## a-Al2O3 with an OH site density of 7.2 sites/nm², reaction Mo(CO)6 → Mo(CO)5* + CO at a full inhibitor layer of butyl(dimethylamino)dimethylsilane (bound by SiMe2(nBu)(NMe2) + H* → SiC6H15* + C2H7N; 2.7 per nm²), less one molecule per cell,, 1.11 nm² cell, gas at 10 Pa
transition-state theory on HSE06-D3(BJ)//r²SCAN+rVV10 results
remark: not checked against measurements; one patch of a glass that a learned potential made; the reference layer relaxed to a lower form; the slab has a lower form; with estimated vibrations
Arrhenius activation energy for reaction from the adsorbed state (250 °C): 1.80 eV
log10 of the rate constant from the adsorbed state in s⁻¹ at 250 °C: -5.0
base-10 logarithm of the reverse rate coefficient in s⁻¹ at 250 °C: 3.0
log10 of the reaction probability at 250 °C: -17.3

## β-Si3N4(0001) surface with OH and NH densities of 6.0 and 6.0 nm⁻², respectively, reaction O-H* + MoO2(acac)2 → O-MoO2(acac)* + Hacac (MoO2(acac)2 = bis(acetylacetonato)dioxomolybdenum), 1.50 nm² cell, gas at 10 Pa
transition-state theory on optB88-vdW//r²SCAN+rVV10 results
remark: r2SCAN+rVV10 missed its lab check on sticking probabilities; the slab has a lower form
Arrhenius activation energy for reaction from the adsorbed state (250 °C): 0.64 eV
log10 of the rate constant from the adsorbed state in s⁻¹ at 250 °C: 6.4
base-10 logarithm of the reverse rate coefficient in s⁻¹ at 250 °C: 9.1
log10 of the reaction probability at 250 °C: 0.0

## bare copper(111), reaction Ru(EtCp)(dmpd) → C14H19Ru* + H* (by C-H scission; Ru(EtCp)(dmpd) = (2,4-dimethylpentadienyl)(ethylcyclopentadienyl)ruthenium), 0.88 nm² cell, gas at 10 Pa
transition-state theory on optB88-vdW//r²SCAN+rVV10 results
remark: r2SCAN+rVV10 missed its lab check on sticking probabilities; crowded by its periodic images
Arrhenius activation energy for reaction from the adsorbed state (250 °C): 1.18 eV
log10 of the rate constant from the adsorbed state in s⁻¹ at 250 °C: 1.1
base-10 logarithm of the reverse rate coefficient in s⁻¹ at 250 °C: 5.9
log10 of the reaction probability at 250 °C: -5.6

## bare tungsten(110), reaction Hf(NMe2)4 → C8H23HfN4* + H* (by C-H scission; Hf(NMe2)4 = tetrakis(dimethylamido)hafnium) at a full inhibitor layer of methoxytrimethylsilane (bound by SiMe3(OMe) → SiC4H11O* + ½ H2; 2.7 per nm²), less one molecule per cell,, 1.48 nm² cell, gas at 10 Pa
transition-state theory on r²SCAN+rVV10 results
remark: not checked against measurements; with estimated vibrations
Arrhenius activation energy for reaction from the adsorbed state (250 °C): 0.38 eV
log10(A / s⁻¹) for the reaction from the adsorbed state at 250 °C: 8.5
log10 of the rate constant from the adsorbed state in s⁻¹ at 250 °C: 4.8
base-10 logarithm of the reverse rate coefficient in s⁻¹ at 250 °C: -1.0
log10 of the reaction probability at 250 °C: -4.7

## amorphous SiO2 with 4.1 OH per nm², reaction O-H* + MoCl5 → O-MoCl4* + HCl at a full inhibitor layer of dichlorodimethylsilane (bound by SiMe2Cl2 + H* → SiC2H6Cl* + HCl; 2.8 per nm²), 1.45 nm² cell, gas at 10 Pa
transition-state theory on HSE06-D3(BJ)//r²SCAN+rVV10 results
remark: not checked against measurements; one patch of a glass that a learned potential made; the slab has a lower form; with estimated vibrations
Arrhenius activation energy for reaction from the adsorbed state (400 °C): 1.22 eV
log10 of the rate constant from the adsorbed state in s⁻¹ at 400 °C: 1.6
base-10 logarithm of the reverse rate coefficient in s⁻¹ at 400 °C: 7.2
log10 of the reaction probability at 400 °C: -11.1

## bare iridium(111), reaction Ru(tmm)(CO)3 → C7H5O3Ru* + H* (by C-H scission; Ru(tmm)(CO)3 = tricarbonyl(trimethylenemethane)ruthenium), 1.02 nm² cell, gas at 10 Pa
transition-state theory on rev-vdW-DF2//r²SCAN+rVV10 results
remark: this method missed its lab check on sticking probabilities; the adsorbed molecule has a nearly broken bond; with estimated vibrations
Arrhenius activation energy for reaction from the adsorbed state (250 °C): 0.59 eV
log10 of the rate constant from the adsorbed state in s⁻¹ at 250 °C: 7.3

## bare ruthenium(0001), reaction Ru(dmbd)(CO)3 → C9H9O3Ru* + H* (by C-H scission; Ru(dmbd)(CO)3 = tricarbonyl(2,3-dimethylbutadiene)ruthenium) at a full inhibitor layer of (dimethylamino)trimethylsilane (bound by SiMe3(NMe2) → SiC5H14N* + ½ H2; 1.9 per nm²), 1.57 nm² cell, gas at 10 Pa
transition-state theory on r²SCAN+rVV10 results
remark: not checked against measurements; the inhibitors move aside, over an unknown barrier; with estimated vibrations
Arrhenius activation energy for reaction from the adsorbed state (250 °C): 1.08 eV
log10(A / s⁻¹) for the reaction from the adsorbed state at 250 °C: 11.7
log10 of the rate constant from the adsorbed state in s⁻¹ at 250 °C: 1.3
base-10 logarithm of the reverse rate coefficient in s⁻¹ at 250 °C: 4.0
log10 of the reaction probability at 250 °C: -12.8

## Ge(100)-(2×1), with one H on each dimer atom, reaction Ge-H* + SiH3Me → Ge-SiH2Me* + H2 (SiH3Me = methylsilane), 1.28 nm² cell, gas at 10 Pa
transition-state theory on ωB97M-V//r²SCAN+rVV10 results
remark: r2SCAN+rVV10 missed its lab check on sticking probabilities; other bonds change too
Arrhenius activation energy for reaction from the adsorbed state (250 °C): 2.11 eV
log10 of the rate constant from the adsorbed state in s⁻¹ at 250 °C: -8.6
base-10 logarithm of the reverse rate coefficient in s⁻¹ at 250 °C: -11.1
log10 of the reaction probability at 250 °C: -21.3